Formula	Symmetry	System	Theory	Remark	Result
layered hexagonal (held flat) GaN with Zn on 16.7% of the cation sites and Ti on 16.7% of the cation sites	-	clamped to the wurtzite phase's (0001) plane at +2% biaxial strain, one quasi-random Ga32Zn8Ti8N48 cell	r2SCAN+rVV10	the same calculation in HSE06 missed its lab check	calculated band gap (counting any defect levels) 1.20 eV
Si	Fd-3m	Pt replacing Si at a full screw dislocation, Burgers vector 1/2⟨110⟩, line along ⟨110⟩, core structure: glide set, reconstructed with a double period, one defect per 15.4 Å of line	HSE06 on r2SCAN geometries	the same calculation in r2SCAN missed its lab check	segregation energy to the dislocation with E_F at VBM + 0.22 eV, sign chosen so that positive means attraction 1.51 eV; segregation energy to the dislocation with E_F at VBM + 0.95 eV, sign chosen so that positive means attraction 1.58 eV